DFT results

Task: estimate the r2SCAN+rVV10 result for GeMo2O7 in C2/c.
Answer: theoretical bandgap 0.00 eV